[r2SCAN] YCuSn (P63mc) (remark: without LO-TO splitting): highest phonon wavenumber at q = 0 (without LO–TO splitting) = 195 cm-1
[r2SCAN] BaTi₂P₂ (I4/mmm): E_f = -1.2 eV atom⁻¹
[PBEsol] Cs₂HgSnTe₄ (I-42m) (remark: doubtful): direction-averaged optical dielectric constant = 8.136, long-wavelength index of refraction (isotropic average) = 2.852
[PET-MAD-S 1.6 (machine-learned potential)] CsBeP (P-6m2): C44 = 20.93 GPa, Poisson's ratio from the Hill-averaged bulk and shear moduli = 0.198, longitudinal acoustic velocity (polycrystalline average) = 4.779 km/s, shear sound speed (polycrystalline) = 2.933 km/s, Debye temperature ΘD from the average sound velocity = 333.9 K
[PET-OMat-S (machine-learned potential)] V₃Zn₆Al₂Ga (C2/m), -0.75% isotropic strain within the (001) plane: ΔE vs. the undeformed cell = 1.337 meV atom⁻¹, average in-plane stress (tensile positive) = -2.015 GPa
[PBEsol] RbMgBi (P4/nmm) (remark: without LO-TO splitting): highest phonon wavenumber at q = 0 (without LO–TO splitting) = 242 cm-1
[HSE06+BSE] InAlO3 (Pmn21): electron–hole binding energy of the lowest direct excitonic state = 0.870 eV, lowest bright exciton energy = 2.361 eV
[PET-OMat-S (machine-learned potential)] InAlPAs (R3m), +2% isotropic strain within the (0001) plane: average volume per atom = 26 Å³ per atom